- a-InGaZnO4 obtained at a quenching rate of 3 K ps⁻¹, O atom (bonded to 2 In, 1 Ga and 1 Zn; 2.90 Å from the defect) at interstitial H (charge -1; as a hydroxyl; nearest metals Ga at 2.2 Å, In at 2.5 Å, Zn at 2.6 Å, Ga at 2.7 Å and Ga at 2.8 Å): HSE06 on r2SCAN geometries (remark: such values missed their lab check; a learned potential made the glass; it may ionize in a larger cell; metals trap two of the electrons, and in HSE06 such forms are almost never as stable as charge +1; includes a lasting rearrangement of the glass) ¹⁷O quadrupolar coupling constant C_Q 2.63 MHz
- non-crystalline In–Ga–Zn oxide with [In]:[Ga]:[Zn] = 1:1:4, O atom (bonded to 1 In, 1 Ga and 2 Zn; 3.19 Å from the defect) at an O vacancy (charge 0; the missing O was bonded to 1 In and 3 Zn; nearest metals Zn at 1.5 Å, Zn at 1.7 Å, Zn at 1.8 Å, In at 2.3 Å and Zn at 3.3 Å): HSE06 on r2SCAN geometries (remark: such values missed their lab check; a learned potential made the glass) ¹⁷O quadrupolar coupling constant C_Q 4.42 MHz
- non-crystalline In–Ga–Zn oxide with [In]:[Ga]:[Zn] = 1:2:1, O atom (bonded to 1 In, 1 Ga and 1 Zn; 2.58 Å from the defect) at interstitial H (charge -1; as H on metal; nearest metals Ga at 1.5 Å, Ga at 2.7 Å, In at 2.8 Å, Ga at 3.0 Å and Ga at 3.0 Å): DFT-r2SCAN (remark: such values missed their lab check; a learned potential made the glass; usually not the lowest form at this charge; includes a lasting rearrangement of the glass) ¹⁷O quadrupolar coupling constant C_Q 5.68 MHz, quadrupolar asymmetry parameter ηQ 0.49
- glassy Ga2O3, O atom (bonded to 3 Ga; 2.66 Å from the defect) at an O vacancy holding one H (charge -1; as H on metal; the missing O was bonded to 4 Ga; nearest metals Ga at 1.2 Å, Ga at 1.5 Å, Ga at 3.2 Å, Ga at 3.4 Å and Ga at 3.4 Å): LAK on r2SCAN geometries (remark: such values missed their lab check; a learned potential made the glass; metals trap two of the electrons, and in HSE06 such forms are almost never as stable as charge +1) ¹⁷O quadrupolar coupling constant C_Q 5.93 MHz
- a-InGaO (In:Ga = 2:1), O atom (bonded to 2 In and 2 Ga; 3.63 Å from the defect) at an O vacancy holding two H (charge +2; as one H on metal and a hydroxyl; the missing O was bonded to 3 In and 1 Ga; nearest metals In at 2.1 Å, Ga at 2.1 Å, In at 2.4 Å, In at 2.6 Å and In at 3.3 Å): HSE06 on r2SCAN geometries (remark: such values missed their lab check; a learned potential made the glass) ¹⁷O quadrupolar coupling constant C_Q 2.75 MHz
- non-crystalline In–Ga–Zn oxide with [In]:[Ga]:[Zn] = 2:2:1, O atom (bonded to 1 In, 1 Ga and 1 Zn; 3.05 Å from the defect) at interstitial H (charge +1; as a hydroxyl; nearest metals In at 2.6 Å, In at 2.8 Å, In at 2.9 Å, In at 3.0 Å and Ga at 3.1 Å): HSE06 on r2SCAN geometries (remark: such values missed their lab check; a learned potential made the glass; the sign means little, as η is near 1) ¹⁷O quadrupolar coupling constant C_Q -4.82 MHz
- a-GaZnO (Ga:Zn = 2:1), O atom (bonded to 2 Ga and 1 Zn; 3.47 Å from the defect) at an O vacancy holding one H (charge +1; as H on metal; the missing O was bonded to 2 Ga and 1 Zn; nearest metals Ga at 1.8 Å, Zn at 2.2 Å, Ga at 2.8 Å, Ga at 3.1 Å and Ga at 3.3 Å): DFT-r2SCAN (remark: such values missed their lab check; a learned potential made the glass; the sign means little, as η is near 1) ¹⁷O quadrupolar coupling constant C_Q 4.48 MHz, quadrupolar asymmetry parameter ηQ 0.98
- non-crystalline In–Ga–Zn oxide with [In]:[Ga]:[Zn] = 4:2:3, O atom (bonded to 2 In and 1 Ga at 1.81 to 2.08 Å), quenched sample no. 1, free of defects: HSE06 on r2SCAN geometries (remark: such values missed their lab check; a learned potential made the glass) ¹⁷O quadrupolar coupling constant C_Q 5.36 MHz
- amorphous In-Ga oxide (In:Ga = 1:5), O atom (bonded to 2 In and 1 Ga; 3.04 Å from the defect) at interstitial H (charge -1; as H on metal; nearest metals Ga at 1.6 Å, Ga at 2.0 Å, Ga at 2.4 Å, In at 3.1 Å and Ga at 3.2 Å): HSE06 on r2SCAN geometries (remark: such values missed their lab check; a learned potential made the glass; usually not the lowest form at this charge) ¹⁷O quadrupolar coupling constant C_Q 5.43 MHz
- amorphous In-Ga-Zn oxide (In:Ga:Zn = 2:1:1), O atom (bonded to 1 In, 1 Ga and 1 Zn; to 1 In, 1 Ga and 2 Zn without the defect; 3.92 Å from the defect) at an O vacancy holding two H (charge +2; as one H on metal and a hydroxyl; the missing O was bonded to 3 In; nearest metals In at 1.9 Å, In at 2.1 Å, In at 2.3 Å, In at 3.1 Å and Ga at 3.3 Å): HSE06 on r2SCAN geometries (remark: such values missed their lab check; a learned potential made the glass) ¹⁷O quadrupolar coupling constant C_Q 5.04 MHz
- non-crystalline In–Ga–Zn oxide with [In]:[Ga]:[Zn] = 5:1:3, O atom (bonded to 3 In and 1 Zn; 3.26 Å from the defect) at an O vacancy (charge +2; the missing O was bonded to 1 In, 1 Ga and 2 Zn; nearest metals Zn at 2.0 Å, Zn at 2.3 Å, In at 2.6 Å, Ga at 2.9 Å and Ga at 3.2 Å): HSE06 on r2SCAN geometries (remark: such values missed their lab check; a learned potential made the glass; includes a lasting rearrangement of the glass) ¹⁷O quadrupolar coupling constant C_Q 2.42 MHz
- non-crystalline In–Ga–Zn oxide with [In]:[Ga]:[Zn] = 1:4:1, O atom (bonded to 1 In and 2 Ga; 3.04 Å from the defect) at interstitial H (charge -1; as a hydroxyl; nearest metals Ga at 2.4 Å, Zn at 2.6 Å, In at 2.8 Å, In at 2.9 Å and Ga at 3.2 Å): DFT-r2SCAN (remark: such values missed their lab check; a learned potential made the glass; metals trap two of the electrons, and in HSE06 such forms are almost never as stable as charge +1) ¹⁷O quadrupolar coupling constant C_Q 5.70 MHz, quadrupolar asymmetry parameter ηQ 0.18